## Mg2MnSe3 in Imm2, #44, at 4 gigapascals
PBEsol results
electron effective mass: 1.73 m_e

## CsAgAu2Se2 in C2/m, +1.6% biaxial strain in the (001) plane, other dimensions held
HSE06 results
electron effective mass: 0.40 m_e

## ordered Hf0.5Zr0.25Ti0.25O2 in C2/m, #12, biaxially strained by +1% in the (001) plane
PBEsol results
remark: doubtful
electron effective mass: 1.07 m_e

## bismuth bromide in R-3, #148
HSE06+D3 results
electron effective mass: 0.71 m_e